Simulation summary

TiS2 in R-3m by r2SCAN+rVV10 -> electron affinity (EA) of a single layer 5.79 eV, monolayer thickness between outermost atomic centers 2.81 angstrom, layer strain upon isolation from the bulk 0.0 %, center-to-center distance between adjacent layers in the bulk 6.30 angstrom, shortest distance between atoms in adjacent layers 3.49 angstrom
Ni₂MnBr₆ in C2/m by r2SCAN+U+rVV10 -> electron affinity (EA) of a single layer 4.51 eV, net magnetic moment of the monolayer 1 μB per formula unit, monolayer thickness between outermost atomic centers 3.02 angstrom, layer strain upon isolation from the bulk 0.0 %, center-to-center distance between adjacent layers in the bulk 6.19 angstrom, shortest distance between atoms in adjacent layers 3.80 angstrom
Bi2Sn2S5 in P-3m1 by r2SCAN+rVV10 -> electron affinity (EA) of a single layer 5.17 eV, monolayer thickness between outermost atomic centers 13.34 angstrom, layer strain upon isolation from the bulk -0.2 %, center-to-center distance between adjacent layers in the bulk 16.06 angstrom, shortest distance between atoms in adjacent layers 3.61 angstrom
CoAsO₄ in C2/m by r2SCAN+U+rVV10 -> electron affinity (EA) of a single layer 5.61 eV, monolayer thickness between outermost atomic centers 1.97 angstrom, layer strain upon isolation from the bulk 0.0 %, center-to-center distance between adjacent layers in the bulk 4.49 angstrom, shortest distance between atoms in adjacent layers 3.03 angstrom
PaBr₃ in P-1 by r2SCAN+rVV10 -> electron affinity (EA) of a single layer 4.04 eV, net magnetic moment of the monolayer 2 μB per formula unit, monolayer thickness between outermost atomic centers 3.68 angstrom, center-to-center distance between adjacent layers in the bulk 6.67 angstrom, shortest distance between atoms in adjacent layers 3.76 angstrom
SbSe2 in C2/m by r2SCAN+rVV10 -> electron affinity (EA) of a single layer 3.91 eV, monolayer thickness between outermost atomic centers 3.17 angstrom, center-to-center distance between adjacent layers in the bulk 5.25 angstrom, shortest distance between atoms in adjacent layers 3.30 angstrom
BaPb₂(BO₃)₂ in P-3 by r2SCAN+rVV10 -> electron affinity (EA) of a single layer 1.07 eV, monolayer thickness between outermost atomic centers 5.97 angstrom, layer strain upon isolation from the bulk -0.2 %, center-to-center distance between adjacent layers in the bulk 8.52 angstrom, shortest distance between atoms in adjacent layers 3.78 angstrom
PbPuBr₆ in C2/m by r2SCAN+rVV10 -> electron affinity (EA) of a single layer 6.43 eV, net magnetic moment of the monolayer 4 μB per formula unit, monolayer thickness between outermost atomic centers 3.84 angstrom, center-to-center distance between adjacent layers in the bulk 5.73 angstrom, shortest distance between atoms in adjacent layers 3.83 angstrom